First-principles data

| crystal | symmetry | system | functional | remark | ΔE_f [eV] |
|---|---|---|---|---|---|
| BaZnIn6 | P4/mmm, No. 123 | neutral hydrogen at an interstitial site, vs. pure elements, 32 atoms/cell | DFT (r2SCAN) | - | 0.53 |
| SrCaAg2 | Pmma, No. 51 | neutral calcium-site vacancy, vs. pure elements, 32 atoms/cell | DFT (LDA) | doubtful: it includes the strain energy of another functional's geometry | 2.59 |
| W2Al5 | P4/mbm, No. 127 | neutral aluminum-site vacancy (site 2 of 2), W-rich case, periodic cell with 42 atoms | DFT (PBEsol) | doubtful: a label or description may not fit the structure that was computed | 1.81 |
| CaPdGa11 | P-1, No. 2 | neutral gallium-site vacancy (10-fold site), vs. pure elements, 26 atoms/cell | DFT (PBEsol) | doubtful | 0.03 |
| Sn6Ge7Si3 | Pm, No. 6 | neutral germanium-site vacancy (site 2 of 7), vs. pure elements, 32 atoms/cell | MACE-MPA-0 (machine-learned potential) | - | 1.36 |
| Fr2AlSb2 | C2/c, No. 15 | neutral aluminum-on-antimony antisite defect, vs. pure elements, 30 atoms/cell | r2SCAN+D3(BJ)-ATM | doubtful: it includes the strain energy of another functional's geometry | 0.77 |
| Pd9Ag2Sn | P4/mmm, No. 123 | neutral helium at an interstitial site, vs. pure elements, 24 atoms/cell | r2SCAN+SOC | doubtful: it includes the strain energy of another functional's geometry | 3.27 |
| Ta4Ni5Sn5 | I-4, No. 82 | neutral argon at an interstitial site, vs. pure elements, 28 atoms/cell | DFT (PBEsol) | - | 3.85 |
| ZnHfN2 | I-42d | neutral Hf-on-Zn antisite, 32-atom cell, from the pure elements | hybrid DFT (HSE06) | doubtful: it includes the strain energy of another functional's geometry | -0.51 |
| Mg3MoO6 | R3, No. 146 | neutral molybdenum-site vacancy, vs. pure elements, 70 atoms/cell | DFT (PBEsol) | - | 16.80 |
| Be2Zn4SSe5 | P3m1, No. 156 | neutral selenium-on-sulfur antisite defect, vs. pure elements, 48 atoms/cell | DFT (PBEsol) | - | 0.44 |
| Cd2Zn2Se3Te | Pm, No. 6 | neutral cadmium-on-tellurium antisite defect (next to 1 Cd and 3 Zn), vs. pure elements, 32 atoms/cell | DFT (PBEsol) | - | 2.90 |
| Sc6InGa | P4/mmm, No. 123 | neutral gallium-site vacancy, vs. pure elements, 32 atoms/cell | DFT (LDA) | doubtful: it includes the strain energy of another functional's geometry | 3.71 |
| NbW4AlN6 | P3m1 | neutral Al-on-W antisite (site 3 of 4), 48-atom cell, from the pure elements | DFT (r2SCAN) | - | -0.98 |
| In5AlN4As2 | P3m1 | neutral As vacancy (next to 4 In), 36-atom cell, from the pure elements | r2SCAN+D4 | - | -0.92 |
| MoMnGaC | P6_3mc, No. 186 | neutral molybdenum-site vacancy, vs. pure elements, 32 atoms/cell | DFT (r2SCAN) | - | 1.72 |